1. CaPb [P4/mmm]: r²SCAN, from the optical spectrum Drude plasma frequency 6.39 eV
2. Li3TlCl2 (lithium thallium chloride) [#164]: r²SCAN+rVV10, from the optical spectrum Drude plasma frequency 4.01 eV
3. Zr4CN3 [R-3m]: r²SCAN, from the optical spectrum Drude plasma frequency 6.98 eV
4. LuTe4 [P4/nmm]: r²SCAN+rVV10, from the optical spectrum Drude plasma frequency 6.13 eV
5. Au2Sb4Te3 [#164]: r²SCAN, from the optical spectrum Drude plasma frequency 5.30 eV
6. Y2C2I [C2/m]: r²SCAN+rVV10, from the optical spectrum Drude plasma frequency 3.38 eV
7. Ca-Au compound CaAu5 [#191], wavelength: 633, thickness: 10: PBEsol, from the optical spectrum Drude plasma frequency 6.03 eV
8. Ca-Mg-Pd compound CaMg3Pd2 [#191], wavelength: 532, thickness: 10: PBEsol, from the optical spectrum Drude plasma frequency 5.75 eV
9. K5Sb4 (potassium antimonide) [#12]: r²SCAN+rVV10, from the optical spectrum Drude plasma frequency 1.21 eV
10. Ac2NiPo6 [#38]: r²SCAN+rVV10, from the optical spectrum Drude plasma frequency 5.38 eV
11. Ca-Pd compound Ca2Pd [#62]: r²SCAN, from the optical spectrum Drude plasma frequency 3.09 eV
12. Lu2H3Br2 [R-3m]: r²SCAN+rVV10, from the optical spectrum Drude plasma frequency 2.92 eV